| crystal | functional | remark | result |
|---|---|---|---|
| Cu(111) on Mo-ended Mo3Si(001) (A15 structure) | r2SCAN+rVV10 | - | ideal work of separation (W$_{sep}$) 3.25 J/m^2; effective work of adhesion min(W$_{sep}$, 2γ_metal) 3.25 J/m^2; Young–Dupré contact angle 41 degrees; equilibrium interfacial distance d$_0$ 1.62 Å |
| largely disordered BeNi–Al$_2$O$_3$ interface, with 4.5 O/nm² at the interface | r2SCAN meta-GGA | a learned potential made the glass | electrode work function (WF) after interface cleavage 4.915 eV |
| P63cm GdInO3(10-10) on Imma Zn2SnO4(001) [spinel (100)] | r2SCAN+rVV10 | - | separation work 1.74 J/m^2; shortest nearest-neighbour distance across the interface 2.00 Å; interface dipole -0.21 eV |
| Pm-3m ZrRu(110) on Pbcn CaNb2O6(100) | r2SCAN+rVV10 with HSE06 band edges | this method failed a lab check: a barrier's change between two metals on one substrate | n-SBH 1.17 eV; p-SBH 4.11 eV |
| Pb$_3$Pt–Al$_2$O$_3$ interface | r2SCAN meta-GGA | a learned potential made the glass | electrode work function (WF) after interface cleavage 3.860 eV; unrelaxed work of separation 0.293 J/m^2 |
| ZrNi$_3$ (10$\bar{1}$1)/CaMoO$_4$ (101) | r2SCAN+rVV10 | this method failed a lab check: work of separation | separation work 1.92 J/m^2 |
| Sc$_2$C (01$\bar{1}$1)/Y$_2$SiO$_5$ (10$\bar{1}$) | r2SCAN+rVV10 | this method failed a lab check: work of separation | separation work 1.58 J/m^2 |
| O-terminated diamond (001) with a TiN overlayer | r2SCAN with HSE06 band edges | this method failed its lab check | n-SBH 3.20 eV; p-SBH 2.09 eV |
| TiNiSn (100)/Ba$_2$ZrO$_4$ (001) | r2SCAN+rVV10 | - | separation work 1.32 J/m^2; shortest nearest-neighbour distance across the interface 1.84 Å; interface dipole 2.12 eV |
| SiGe (001) with an Er overlayer | r2SCAN with HSE06 band edges | 4f levels left out | n-SBH 0.25 eV; p-SBH 0.79 eV |
| As$_2$Se$_3$ (010)/LaYO$_3$ (001) | r2SCAN+rVV10 | - | separation work 0.66 J/m^2; shortest nearest-neighbour distance across the interface 1.76 Å; interface dipole 0.46 eV |
| scheelite-type LiYF$_4$ (112)–Al$_3$Sc (111) interface | r2SCAN+rVV10 | this method failed a lab check: a work of adhesion's change between two substrates | ideal work of separation (W$_{sep}$) 0.55 J/m^2; effective work of adhesion min(W$_{sep}$, 2γ_metal) 0.55 J/m^2; Young–Dupré contact angle 129 degrees |
| P2/c ZnWO4(010) on P-3m1 La2O3(0001) | r2SCAN+rVV10 | - | separation work 0.76 J/m^2; shortest nearest-neighbour distance across the interface 1.97 Å; interface dipole 0.78 eV |
| YGe (010)/CuBSe$_2$ (110) interface | r2SCAN+rVV10 with HSE06 band edges | this method failed a lab check: a barrier's change between two metals on one substrate | n-SBH 1.56 eV; p-SBH 0.79 eV |
| hexagonal YSi$_2$ (10$\bar{1}$1)/Fe$_3$Al$_2$Si$_4$ (001) | r2SCAN+rVV10 | - | separation work 3.00 J/m^2; shortest nearest-neighbour distance across the interface 2.26 Å; work function of YSi$_2$ minus that of Fe$_3$Al$_2$Si$_4$ 0.04 eV |
| MgF$_2$ (100)/IrO$_2$ (100) | r2SCAN+rVV10 | this method missed its lab check | out-of-plane static ε$_r$ of the film 5.34 |